[r²SCAN ΔSCF on r²SCAN+rVV10 geometries] RuAl(110) (clean surface), surface Al atom (bonded to 6 Ru and 3 Al, and to C of the adsorbate; 0.1 Å below the adsorbate-free surface's top heavy atom) beside intact adsorbed phenol, adsorbate coverage of 1.00 per nm² (remark: its lab check passed, but had no case like this; its calibration, in a metal, may not carry over): core-level Al 2p3/2 binding energy (from the Fermi level, calibrated to one measured line) = 72.10 eV
[r²SCAN on r²SCAN+rVV10 geometries] 2H-MoSe2 (P63/mmc) substitutionally doped with antimony to 3.2×10²⁰ cm⁻³ (1% of the selenium sites), layered bulk, neutral dopants in a periodic supercell, undoped r2SCAN+rVV10 lattice parameters, without SOC (remark: the same calculation in HSE06 missed its lab check): calculated change in the band gap on doping (between the host-like band edges) = -0.026 eV
[r²SCAN] W occupying Mo sites at the (211) twin boundary of C11b MoSi2, solute concentration at the boundary of 1 atom/0.85 nm² (remark: not checked against measurements): segregation energy from a substitutional site in bulk MoSi2 (negative if bound) (most stable site) = 0.00 eV
[HSE06 ΔSCF on r²SCAN geometries] In-Ga-O in the amorphous phase (In:Ga at. ratio 2:1), Ga atom (neighbours O at 1.82, 1.85 and 1.86 Å; H at 1.63 Å; nearest metal Ga at 3.10 Å; 1.63 Å from the defect) at an O vacancy holding two H (charge 0; as two H on metals; the missing O was bonded to 2 In and 2 Ga; nearest metals Ga at 2.0 Å, Ga at 2.0 Å, In at 2.6 Å, In at 2.6 Å and Ga at 3.5 Å) (remark: not checked against measurements; a learned potential made the glass): core-level Ga 2p binding-energy shift (relative to its element's mean in the defect-free film) = 0.42 eV
[ωB97X-D3(BJ)] gas-phase formation of WH3F3 and BH2F from WH2F4 and BH3 via ligand exchange: W-F distance (reacting bond in the first reactant) = 1.86 Å, W-F Mayer bond order (reacting bond in the first reactant) = 1.04, Hirshfeld charge on the W in the first reactant = 0.83 e, B-H distance (reacting bond in the second reactant) = 1.20 Å, B-H Mayer bond order (reacting bond in the second reactant) = 0.98, Hirshfeld charge on the B in the second reactant = 0.18 e
[r²SCAN] bcc Mo Σ5 (310)[001] symmetrical tilt grain boundary with Li impurity, Mo substitutional site, 1.2 Å off the boundary plane, 1 solute/0.78 nm² (remark: this method missed its lab check): segregation energy from a substitutional site in bulk Mo (negative if bound) = -0.36 eV
[rev-vdW-DF2] CH2C(CH2)NH adsorbed on Al-terminated NiAl(100): shortest bond from adsorbate C to surface Al = 2.16 Å, shortest bond from adsorbate N to surface Al = 2.05 Å, C-H bond length within the adsorbate = 1.09 Å, C-C bond length within the adsorbate = 1.42 Å, C-N bond length within the adsorbate = 1.45 Å, N-H bond length within the adsorbate = 1.03 Å
[HSE06] diamond cubic Si in Fd-3m, Bi on Si's site next to interstitial C, net spin 1 μB at charge 0 and 0 μB at charge -1 (remark: such values missed their lab check): relaxation energy (charge 0, from the geometry of charge -1) = 0.10 eV, Huang Rhys factor (charge 0, from the geometry of charge -1) = 3.7, effective phonon energy (charge 0, along the 0/-1 configuration coordinate) = 27 meV, relaxation energy (charge -1, from the geometry of charge 0) = 0.10 eV, Huang Rhys factor (charge -1, from the geometry of charge 0) = 3.6, effective phonon energy (charge -1, along the 0/-1 configuration coordinate) = 27 meV
[r²SCAN+rVV10] a free-standing (0001) film of 4 cation layers cut from hexagonal (P-3m1) La2O3, indexed on a 3.9 × 3.9 × 6.1 Å cell, 2×2 cell, with 1 H2O taken up on each face per 53 Å² cell (remark: not checked against measurements; it may have no barrier to the lower form; sensitive to the arrangement of H; only metastable): magnitude of the difference between its faces' vacuum levels = 0.00 eV, change in ionisation energy from the bare film (from the bulk band edge, mean of both faces) = -0.60 eV
[r²SCAN+rVV10] amorphous HfO2 with 6.7 OH per nm², band of the antisymmetric Hf-O stretch of OH bonded to two Hf (mixed with the bend of OH bonded to two Hf; the higher in wavenumber of 2 such; one mode per cell) at the reacting site before the step O-HfCl3* + H2O → O-HfCl2(OH)* + HCl (earlier: HfCl4 binds at O-H and loses Cl as HCl), 1.2 nm² cell (remark: one small patch, and a learned potential made the glass; less sure, as it couples to atoms that were held): share of the named motion in the band = 60 %
[r²SCAN] amorphous indium gallium zinc oxide with an atomic ratio of In:Ga:Zn = 2:3:1, Ga atom (bonded to 4 O; 2.46 Å from the defect) at interstitial H (charge +1; as a hydroxyl; nearest metals Ga at 2.5 Å, In at 2.7 Å, In at 2.9 Å, Zn at 3.1 Å and Ga at 3.1 Å) (remark: not checked against measurements; a learned potential made the glass; without the cell's charged background, about 0.2 eV higher per unit of positive charge; with the core hole its sign may differ): initial-state Ga 1s binding-energy shift (relative to its element's mean in the defect-free film) = -0.31 eV, initial-state Ga 1s binding-energy shift (relative to the same atom without the defect) = 0.20 eV
[HSE06 on r²SCAN geometries] Ga-Zn-O in the amorphous phase (Ga:Zn at. ratio 2:1), O atom (bonded to 2 Ga; 3.47 Å from the defect) at interstitial H (charge -1; as a hydroxyl; nearest metals Zn at 2.3 Å, Ga at 2.5 Å, Ga at 3.1 Å, Zn at 3.4 Å and Ga at 3.4 Å) (remark: such values missed their lab check; a learned potential made the glass; metals trap two of the electrons; the sign means little, as η is near 1): quadrupole coupling C_Q of ¹⁷O = -5.33 MHz
[r²SCAN+rVV10] single Ru adatom on Cu(111) with 0.25 ML Cr substituted into the top layer (remark: this method missed its lab check on metal adatoms; the program warned about an electronic state; functionals disagree on its spin; the added element's arrangement is assumed): adsorption energy from the free atom (negative if bound) = -4.020 eV
[G0W0@ωB97X-D3(BJ)//ωB97X-D3(BJ)] gaseous MgBr(NH2), name: amidobromomagnesium (remark: not checked against measurements): binding energy of occupied level 2 (counted from the highest, with levels of like energy grouped) = 10.6 eV, binding energy of occupied level 3 (counted from the highest, with levels of like energy grouped) = 11.7 eV, binding energy of occupied level 4 (counted from the highest, with levels of like energy grouped) = 13.0 eV, binding energy of occupied level 5 (counted from the highest, with levels of like energy grouped) = 15.7 eV, binding energy of occupied level 6 (counted from the highest, with levels of like energy grouped) = 23.2 eV, binding energy of occupied level 7 (counted from the highest, with levels of like energy grouped) = 25.4 eV
[r²SCAN + T-matrix and Boltzmann transport] c-AsB, Mo in an interstitial position (Mo_i), defect charge q = 0, n_def = 1 × 10^20 cm^-3, T = 300 K, RTA solution (remark: this method missed its lab check): phonon frequency (below which 50% of the heat is carried) = 1.3 THz, phonon mean free path (below which 50% of the heat is carried) = 1700 nm
[r²SCAN] monoclinic ZrO2 in P21/c, F on O's site next to La on Zr's site, charge 0, on the O site with 3 Zr at 2.05 to 2.16 Å: Bader charge of O (one atom 3.0 Å from the defect's centre) = -1.31 e, Bader charge of O (one atom 3.2 Å from the defect's centre) = -1.36 e, Bader charge of O (one atom 3.3 Å from the defect's centre) = -1.35 e, Bader charge of O (one atom 3.5 Å from the defect's centre) = -1.35 e, Bader charge of O (one atom 3.6 Å from the defect's centre) = -1.30 e, Bader charge of Zr (one atom 3.7 Å from the defect's centre) = 2.64 e
[B3LYP-D4/C-PCM] breaking of the zinc–oxygen bond by aqueous H2PO4⁻ in the Zn(OH)(H2O)2–OZn(OH)(H2O)2 cluster model of indium, gallium, zinc or tin oxide (for example IGZO or ITO), 3 additional explicit waters, etchant concentration 1 mol/L, via initial coordination of the entering group to the metal (remark: this method missed its lab check; the metal has fewer neighbors than in many solids, so may react far more easily than its film; the metal may hold too few waters; ωB97M-V's barriers on metals are below measured ones; forms with a further bridge, which can be much lower, were left out): Gibbs energy rise at 25 °C (between the two points that set ωB97M-V's barrier) = 19.6 kJ/mol
[HSE06-D3(BJ)//r²SCAN+rVV10 with a ωB97M-V cluster correction] Ge(111), with one H on each top Ge atom, etch step (*Ge)SiI3 → *GeI + SiI2(g) (SiI2 leaving), 1.25 nm² cell (remark: r2SCAN+rVV10 missed its lab check on desorption): reaction energy (to the separated products) = 1.80 eV, desorption energy of the gaseous product = 0.77 eV
[ωB97M-V/C-PCM//B3LYP-D4] solution-phase reaction HCl + Zr(OH)(OSiH3)3 → SiH3(OH) + ZrCl(OH)(OSiH3)2 (solvent: water), 1 M undissociated species in pure water, implicit solvent only (remark: checked against only a few measurements): Gibbs energy of reaction at 25 °C = -16.3 kJ/mol
[rev-vdW-DF2] HCO adsorbed on Ru(0001) with an Cl precoverage of 5.9 nm⁻², slab area 1.02 × 10⁻¹⁴ cm² per cell: shortest bond from adsorbate C to surface Ru = 2.12 Å, shortest bond from adsorbate O to surface Ru = 2.06 Å, C-H bond length within the adsorbate = 1.11 Å, C-O bond length within the adsorbate = 1.30 Å
[HSE06 on r²SCAN geometries] Ga-Zn-O in the amorphous phase (Ga:Zn at. ratio 1:1), O atom (bonded to 3 Ga; 3.79 Å from the defect) at an O vacancy (charge 0; the missing O was bonded to 1 Ga and 2 Zn; nearest metals Ga at 1.5 Å, Zn at 1.8 Å, Zn at 2.1 Å, Ga at 2.8 Å and Ga at 3.3 Å) (remark: such values missed their lab check; a learned potential made the glass; the sign means little, as η is near 1): quadrupole coupling C_Q of ¹⁷O = -4.09 MHz
[RPBE on r²SCAN geometries] V2AlC in P63/mmc, Sb on C's site (remark: not checked against measurements): solution energy (against bulk Sb and diamond) = 8.16 eV
[HISS + transition-state theory with a kT/h prefactor] threefold-coordinated N with a dangling bond (bonded to two Ga and one Al) near SiO2/Al0.25Ga0.75N interfaces on polar Al0.25Ga0.75N faces, 0.8 Å into the Al0.25Ga0.75N from interface 2, the N face, (000-1), of Al0.25Ga0.75N against SiO2, total charge 0, reaction: N-H → bare N + H on a nearby anion (remark: one path at one site in one model; not checked against measurements): log10 of the zero-point-corrected forward rate per second (at 125 °C) = -5.1, log10 of the zero-point-corrected forward rate per second (at 400 °C) = 2.5, log10 of the zero-point-corrected reverse rate per second (at 125 °C) = 11.0, log10 of the zero-point-corrected reverse rate per second (at 400 °C) = 12.0
[r²SCAN on r²SCAN+rVV10 geometries] clean Rh(111) surface, surface Rh atom (bonded to 9 Rh, and to S of the adsorbate; 0.1 Å above the adsorbate-free surface's top heavy atom; one of 2 alike) beside reacted MeSH (split into CH3S (on Rh) and H (on Rh)), adsorbate coverage of 1.01 per nm² (remark: other products may be lower): Bader charge of Rh (ground state) = 0.01 e, Bader charge of Rh (with the core hole, counting its charge) = -0.10 e